1. GaPS₂Se₂ in C2: r2SCAN+D3(BJ) volume per atom 23.9 A^3/atom
2. calcium rhodium antimonide (Ca₂Rh₃Sb) in R3̄m: DFT (r2SCAN) ρλ along the c-axis 15.65 10⁻¹⁶ Ω m²
3. MgZn4Se3Te2 in Cm: hybrid DFT (HSE06) length of lattice vector a 13.89 Å, cell length b 4.201 Å, c 10.29 Å, density 4.946 g/cm3, average nearest-neighbor distance ⟨dNN⟩ 2.516 Å, cell angle beta (conventional cell) 119.6 °
4. Hf-Ga-Bi compound Hf₂GaBi₃ in P4̄m2: PET-MAD-S 1.6 (machine-learned potential) lowest ω_opt(Γ) (< 0 if imaginary) 50.30 cm^-1